DFT results

Crystal	Case	Method	Zero-point term in the energy of reaction, referenced to the separated reactants [eV]
adsorbate-free hexagonal La<sub>2</sub>O<sub>3</sub>(0001)	etch step SF4(g) → F (on 3 La) + SF3 (on 2 La and 1 O), with the surface's La-O formed (SF4 breaking its S-F bond), 1.20 nm² surface cell	r2SCAN+rVV10	0.03